Computed values

formula	space group	case	functional	result
PdAu3Sb4 (palladium gold antimonide)	P-3m1, #164	-	r2SCAN meta-GGA	formation energy from the elements -0.1 eV atom⁻¹
Cs3In13As10	R3m	temperature: 600, bands: hse06, carriers: holes, doping: 19	phonons at Γ and the response to a field (r2SCAN+rVV10)	low-frequency dielectric constant used as input to AMSET 17.1; effective polar phonon energy 17 meV
Y2Zr3N6	C2/m	-	HSE06 hybrid DFT	theoretical band gap Eg 1.5 eV
ZrSn3O8 (zirconium tin oxide)	Immm, #71	-	r2SCAN meta-GGA	magnetic moment per atom 0.0 μ_B/atom
As2STe2	R-3m, #166	-	r2SCAN+rVV10	shear modulus 23 GPa; Young's modulus (Y) 58 GPa
Mg30CoTiO32 (magnesium cobalt titanium oxide)	P4/mmm, #123	-	r2SCAN+U	shear modulus 129 GPa; Young's modulus (Y) 307 GPa
BNi4Si	P21/m, #11	(112) surface, spin polarization neglected	r2SCAN meta-GGA	surface energy γ 2.1 J/m²
NaNpO6Sb	P312, #149	-	r2SCAN meta-GGA	volume 14 Å3/atom
Ge3InTe	R-3m, #166	carriers: both	HSE06 hybrid DFT	HSE06 conduction-band effective mass in the light-mass direction 0.07 m_0; effective mass m* of electrons along the axis of largest mass from the HSE06 hybrid functional 1.04 m_0; assured m*_DOS,e (HSE06) 0.13 m_0; HSE06 Fermi surface complexity factor for electrons 1.5; assured electron complexity factor (HSE06) 1.5; min[E_CB2(k) − E_CB1(k)] for k near the CBM (HSE06) 0.33 eV
Ru2ZrSi (ruthenium zirconium silicide)	Fm-3m, #225	temperature: 300	r2SCAN meta-GGA	maximum directional lattice thermal conductivity at 300 K from the Boltzmann transport equation with r2SCAN 16.15 W/(m K); isotopically pure average lattice thermal conductivity at 300 K (r2SCAN, BTE) 18.36 W/(m K); four-phonon scattering fraction for heat-carrying modes at 300 K from the Boltzmann transport equation with r2SCAN 6.5 %; phonon mean free path at 50% cumulative lattice thermal conductivity at 300 K (BTE, r2SCAN) 21.9 nm; lattice thermal conductivity along the a axis at 300 K from the Boltzmann transport equation with r2SCAN 16.15 W/(m K); b-axis κl at T = 300 K obtained by solving the BTE with the r²SCAN functional 16.15 W/(m K)
BeSbAs	P41212	-	HSE06 hybrid DFT	theoretical band gap Eg 1.6 eV
TbRh3B2 (terbium rhodium boride)	P6/mmm, #191	-	r2SCAN+rVV10	bulk modulus B 233 GPa